Computed values

Calculations on Ag in an interstitial position in rutile germanium dioxide with r2SCAN with HSE06 band edges + a hydrogenic model with r2SCAN's band mass (remark: a lower state may be missing; less sure for a partly filled d or f shell; the host's gap may be too narrow) yield a (+/0) level relative to the valence band maximum of 3.73 eV and a donor ionization energy (+/0) of 0.02 eV.
Calculations on the etch step *SbH + HF(g) → F (on 1 Ga) + *SbH-H (HF splitting its H-F bond; once the site has reacted with 1 HF) on clean (110) facet of GaSb (lateral cell size: 1.58 nm²) with r2SCAN+rVV10 yield a Δμz per cell (TS − initial surface, z pointing out of the surface) of -0.09 e Å and an out-of-plane dipole change per cell with the reaction products still adsorbed (relative to the surface before reaction, positive outwards) of -0.17 e Å.
With r2SCAN+rVV10//rev-vdW-DF2, we obtain for adsorbed HI splitting into H* and I* on the Co/Si-terminated CoSi (100) facet precovered with 6.0 I per nm² (periodic surface cell of 1.17 square nanometres) (remark: the same calculation in rev-vdW-DF2 missed its lab check on clean surfaces' barriers; the slab's lower magnetic state isn't used) an activation energy from the adsorbed reactant of 0.71 eV, a transition-state energy relative to the separately adsorbed products of 0.87 eV and a transition-state energy relative to the gas-phase reactant of 0.34 eV.
Calculations on the reaction of H₃PO₄ with Zr(OH)₃–OZr(OH)₃ (model compound for ZrO₂) that cleaves the Zr–O linkage in aqueous solution (no additional explicit H2O molecules, 1 mol/L etchant, path in which the incoming group first binds to the metal) with B3LYP-D4/C-PCM (remark: this method missed its lab check; the metal has fewer neighbors than in many solids, so may react far more easily than its film; the metal may hold too few waters; ωB97M-V's barriers on metals are below measured ones; forms with a further bridge, which can be much lower, were left out) yield a ΔG(lower → upper point) at T = 25 °C using the barrier-determining pair from ωB97M-V of 44.2 kJ mol⁻¹.
Calculations on a Ca–Nb defect pair (Ca_Hf–Nb_Hf) in m-hafnium oxide (charge -2, spin 1/2, about C1 symmetry, nucleus: O with 1 Nb at 2.03 Å and 2 Hf at 2.06 to 2.11 Å, 2.03 Å from the atom with the most spin) with HSE06 hybrid DFT yield a ¹⁷O isotropic hyperfine coupling constant of 3.19 MHz, a ¹⁷O anisotropic HFCC A_aniso (A∥ = A_iso + 2A_aniso) of -3.79 MHz, a spin-up minus spin-down electron count in the atom's Voronoi cell of 0.034 electrons and an atomic p spin population ρp (PAW sphere) of 0.006 electrons.
With RPBE//rev-vdW-DF2, we obtain for the splitting of surface-bound Si₃H₈ into surface-bound SiH₃SiHSiH₃ and H on the Ni/Si-terminated (111) face of NiSi already carrying 6.9 adsorbed chlorine atoms per square nanometer (periodic surface cell of 1.16 square nanometres) (remark: an adsorbed state may be short-lived; no saddle was found on the path; the reactant is unbound in this method, so this means little) a ΔE_max of the proposed path vs. adsorbed reactant of 1.30 eV.
Calculations on gaseous Hf(SiCl3)Cl3 (name: trichloro(trichlorosilyl)hafnium) with binary-encounter-Bethe (BEB) theory on G0W0 levels//ωB97X-D3(BJ) (remark: not checked against measurements) yield a maximum total EI cross section of 26.8 Å² and a peak position of the electron-impact ionization cross section of 68 eV.
With DD-PBE0 on HSE06 geometries, we obtain for substitutional Ru on the Si site in 4H-silicon carbide (4H polytype, charge -1, spin 1/2, on the hexagonal site of Si, about Cs symmetry, nucleus: Si with 4 C at 1.85 to 1.90 Å, 3.09 Å from the atom with the most spin, mean of 2 alike) a spin-up minus spin-down electron count in the atom's Voronoi cell of 0.039 electrons.
Calculations on randomly placed Ru atoms on Al sites in RuAl [Pm-3m] (6.1 per 100 lattice sites, or 12% of the Al sites, begun with parallel moments, atoms at rest, averaged over directions) with r2SCAN + Kubo-Greenwood on PBEsol geometries (remark: some moments ended antiparallel, which may not be the lowest order; this functional tends to overestimate metals' moments) yield a single-spin-channel residual resistivity ρ0 (spin parallel to the initial magnetisation) of 100 μΩ·cm and a ρ0↓ (↓ = spin antiparallel to the starting moments) of 82 μΩ·cm.
Calculations on Nb_i in amorphous Cu₅₀Ta₅₀ (relaxed from the largest voids, site-averaged) with RPBE on r2SCAN geometries (remark: the same calculation in r2SCAN missed its lab check; a learned potential made the glass; some hops end in hardly any well; single hops understate the barrier to diffusion) yield a single-hop diffusion barrier, easiest hop of 1.24 eV.
With HSE06 hybrid DFT, we obtain for an O vacancy with added 2 H near the interface of orthorhombic Hf0.5Zr0.5O2(100) on amorphous SiO2 (3.0 Å into the orthorhombic Hf0.5Zr0.5O2 from interface 1) (remark: one site in one model; a nearby site is lower; a lower state of another sort isn't counted; not checked against measurements) a passivation energy gain relative to 2 free H atoms (positive = bound), for charge +2 both with and without the added atoms of 4.42 eV.
With r2SCAN meta-GGA, we obtain for an O atom (bonded to 1 In and 2 Ga; 3.61 Å from the defect) at interstitial H (charge -1; as a hydroxyl; nearest metals Ga at 2.4 Å, Zn at 2.6 Å, In at 2.8 Å, Ga at 3.0 Å and Ga at 3.1 Å) in amorphous In-Ga-Zn oxide (In:Ga:Zn = 2:3:1) (remark: such values missed their lab check; a learned potential made the glass; metals trap two of the electrons, and in HSE06 such forms are almost never as stable as charge +1; includes a lasting rearrangement of the glass) a ¹⁷O quadrupolar coupling constant C_Q of 4.46 MHz and a quadrupolar asymmetry parameter ηQ of 0.22.
Calculations on interstitial H near the Si(111)/Si₃N₄ interface (0.3 Å into the Si from interface 1, bonded to 1 N at charge +1, bonded to 1 Si at charge -1, Fermi level at the VBM of Si, against H2 molecules) with HSE06 hybrid DFT (remark: one site in one model; its depth differs with its charge; not checked against measurements) yield a formation energy of the defect with charge q = +1 of -0.67 eV.
With RPBE//r2SCAN+rVV10, we obtain for the etch step (*F)2(*O)(*OH)2AlF → the surface without it + AlF3(g) (AlF3 leaving; once the site has reacted with 3 HF) on pristine α-Al₂O₃(1-102) (lateral cell size: 1.22 nm²) (remark: not checked against measurements; it's only for a move to another site; the saddle may be that of another motion) a reaction barrier of 1.96 eV and a ΔE‡_rev (from an intermediate) of 2.18 eV.
Calculations on the gas-phase reaction Rh(C5H4CH3)(C6H8) + CH₃SH → Rh(CH₃S)(C6H8) + C5H5CH3 (MeCpH: 1-methylcyclopentadiene, chd: 1,3-cyclohexadiene) with r2SCAN-D4//ωB97X-D3(BJ) (remark: the same calculation in ωB97M-V missed its lab check on activation energies; the saddle lies below the separated products; part of the path wasn't followed, so the barrier may be higher) yield an enthalpy of the singlet transition state relative to the separated reactants at 298 K of 53.5 kJ mol⁻¹.
With HSE06 ΔSCF on r2SCAN geometries, we obtain for the metal atom (of those within 4 Å) whose 1s level changes most at an O vacancy (charge +2) in amorphous InGaZnO_x (In/Ga/Zn molar ratio 10/1/1) (remark: not checked against measurements; a learned potential made the glass; without the cell's charged background, about 0.2 eV higher per unit of positive charge; some sites aren't minima in HSE06; some sites include a lasting rearrangement of the glass) a minimum Zn 2p core-level binding-energy shift over 5 Zn sites (relative to the Zn mean in the defect-free film) of 0.03 eV and a Zn 2p binding energy minus its mean over Zn atoms in the defect-free film, highest of 5 sites where the atom in question is Zn of 0.69 eV.